Q: What does MS2 give for ordered MnIn₀.₅Ga₀.₅ (P4/mmm, #123)?
A: The computed Eg is 0.00 eV.

Task: estimate the rVV10 result for Sb₂Se₃ (antimony selenide) (P3̄m1, #164).
Answer: lowest zone-center optical phonon frequency (negative if imaginary) 48.35 cm^-1